zinc-blende GaN in F-43m / BEEF-vdW / lattice parameter a 4.565 Å; vs experiment: a = 4.53 Å (zincblende)
Cr2K3P3S12 in P21/c, no. 14 / revPBE (remark: it relaxed far from the starting structure) / lattice parameter a 10.470 Å / lattice parameter b 13.322 Å / lattice constant c 19.825 Å / lattice angle β 113.30 deg
D022 Pd3Ta / DFT-PBE / lattice parameter a 3.927 Å / lattice constant c 8.061 Å; vs experiment: a = 3.88, c = 7.978 Å (D022)
YCd4O(BO3)3 in Cm / r2SCAN0 / lattice parameter a 7.881 Å / lattice parameter b 15.655 Å / lattice constant c 3.472 Å / lattice angle β 100.04 deg